{"formula": "amorphous SiO2 with 4.1 OH per nm²", "case": "(cyclopentadienyl)indium adsorbed on a full inhibitor layer of (dimethylamino)trimethylsilane (bound by SiMe3(NMe2) + H* → SiC3H9* + C2H7N; 2.8 per nm²), less one molecule per cell,, 1.45 nm² cell", "xc": "rev-vdW-DF2//r2SCAN+rVV10", "remark": "not checked against measurements; one patch of a glass that a learned potential made; the slab has a lower form", "molecular adsorption energy (negative if bound) [eV]": -0.54}
{"formula": "amorphous Si₃N₄ surface with 4.3 NH₂ nm⁻² and 4.3 NH nm⁻²", "case": "tricarbonyl(trimethylenemethane)ruthenium adsorbed on a full inhibitor layer of butanoic acid (bound by nPrCOOH + NH2* → C4H7O2* + NH3; 4.3 per nm²), 1.16 nm² cell", "xc": "HSE06-D3(BJ)//r2SCAN+rVV10", "remark": "not checked against measurements; one patch of a glass that a learned potential made; the slab has a lower form", "molecular adsorption energy (negative if bound) [eV]": -0.63}
{"formula": "bare W(110)", "case": "H2O adsorbed on a full inhibitor layer of methanesulfonic acid (bound by MeSO3H → CH3SO3* + ½ H2; 6.1 per nm²), 1.48 nm² cell", "xc": "r2SCAN+rVV10", "remark": "this method missed its lab check on layers' densities and losses; includes a rearrangement of the surface", "molecular adsorption energy (negative if bound) [eV]": -1.36}
{"formula": "pristine (100) surface of TiN", "case": "bis(ethylbenzene)molybdenum adsorbed on a full inhibitor layer of aniline (bound by aniline → C6H6N* + ½ H2; 4.5 per nm²), 1.78 nm² cell", "xc": "optB88-vdW//r2SCAN+rVV10", "remark": "not checked against measurements; a structure isn't fully relaxed", "molecular adsorption energy (negative if bound) [eV]": -0.91}
{"formula": "a-Al₂O₃ (7.2 OH/nm²)", "case": "iodoethane adsorbed, 1.11 nm² cell", "xc": "HSE06-D3(BJ)//r2SCAN+rVV10", "remark": "not checked against measurements; one patch of a glass that a learned potential made; the slab has a lower form", "molecular adsorption energy (negative if bound) [eV]": -0.77}
{"formula": "a-HfO₂ (6.7 OH/nm²)", "case": "HfCl4 adsorbed on a full inhibitor layer of 3-hexyne (bound by hexyne + H* → C6H11*; 2.5 per nm²), 1.19 nm² cell", "xc": "ωB97M-V//r2SCAN+rVV10", "remark": "not checked against measurements; one patch of a glass that a learned potential made", "molecular adsorption energy (negative if bound) [eV]": -1.99}
{"formula": "bare Mo(110)", "case": "bis(tert-butylimido)bis(dimethylamido)molybdenum adsorbed on a full inhibitor layer of trimethoxy(propyl)silane (bound by Si(nPr)(OMe)3 → SiC5H13O2* + CH2O* + ½ H2; 2.0 per nm²), 1.54 nm² cell", "xc": "optB88-vdW//r2SCAN+rVV10", "remark": "not checked against measurements", "molecular adsorption energy (negative if bound) [eV]": -1.16}
{"formula": "Ru(0001) (clean surface)", "case": "(1,3-cyclohexadiene)(p-cymene)ruthenium adsorbed on a full inhibitor layer of acetic acid (bound by AcOH → C2H3O2* + ½ H2; 7.6 per nm²), less one molecule per cell,, 1.57 nm² cell", "xc": "rev-vdW-DF2//r2SCAN+rVV10", "remark": "not checked against measurements", "molecular adsorption energy (negative if bound) [eV]": -0.48}
{"formula": "hydroxylated (-111) surface of monoclinic ZrO₂, with 4.5 bridging OH groups per nm²", "case": "MoO2Cl2 adsorbed on a full inhibitor layer of acetylacetone (enol) (bound by Hacac + OH* → C5H7O2* + H2O; 3.0 per nm²), 1.33 nm² cell", "xc": "rev-vdW-DF2//r2SCAN+rVV10", "remark": "not checked against measurements", "molecular adsorption energy (negative if bound) [eV]": -0.46}
{"formula": "Cu(111) (clean surface)", "case": "dichlorobis(cyclopentadienyl)hafnium adsorbed on a full inhibitor layer of acetic acid (bound by AcOH → C2H3O2* + ½ H2; 6.7 per nm²), 1.48 nm² cell", "xc": "rev-vdW-DF2//r2SCAN+rVV10", "remark": "not checked against measurements", "molecular adsorption energy (negative if bound) [eV]": -0.37}